Computed values

Crystal	Space group	Case	Method	Remark	Result	measured
rhombohedral Ni4Sb3Se5	R3	-	r2SCAN+rVV10	-	volume 18 Å³ per atom	-
orthorhombic GdCrO3	Pnma	-	r2SCAN	with a line 95% as strong at 444 cm⁻¹	strongest infrared line 389 cm⁻¹	-
orthorhombic Ag2SiTe2Se	Cmc21	-	DD-RSH-CAM with spin-orbit coupling	-	computed excess of the least direct gap over the band gap by DD-RSH-CAM 0.25 eV	-
Ru2O5	C2/c	(310) surface	r2SCAN	-	work function 6.2 eV	-
thortveitite-type In2Ge2O7	-	-	BSE on r2SCAN	-	linear dichroism of the O K edge 1.26 Mb; depth of the O K edge's first peak under the conduction band by the Bethe-Salpeter equation -1.5 eV	-
orthorhombic Na3VO4	Pmn21	-	HSE06	-	computed least direct gap 5.82 eV	-
rhombohedral LuBiO3	R3c	-	r2SCANh	-	volume 15 Å³ per atom	-
RbAgHfTe3	P21/m	-	r2SCAN+rVV10	-	shear modulus 14 GPa; Young's modulus 36 GPa	-
cubic ordered W0.75Mo0.25	Fm-3m	-	r2SCAN	-	shear modulus 149 GPa; Young's modulus 386 GPa	-
lithiophilite (LiMnPO4)	-	-	r2SCAN+U	-	density 3.46 g/cm³; energy above competing phases -14 meV/atom	density = 3.5 g/cm³ (lithiophilite)
Mg3Ta6O11	P-3m1	-	r2SCAN+rVV10	-	bulk modulus 209 GPa	-
tetragonal Sr3Ge2O7	I4/mmm	-	r2SCAN	-	volume 12 Å³ per atom	-
triclinic CuGe12Si16P3	P1	-	an optimally tuned hybrid (PBE-based)	-	tuned share of exact exchange at short range 18.1 %; spread of the Wannier function that it's tuned on 3.39 Å²	-
CaPb2O2Cl2	C2/m	-	optB86b-vdW	-	computed band gap 2.5 eV	-
tetragonal LiBa2CuN2	P42/mnm	-	r2SCAN+rVV10	-	shear modulus 24 GPa; Young's modulus 64 GPa	-
monoclinic La7Rh5	C2/m	-	r2SCAN	-	volume 27 Å³ per atom	-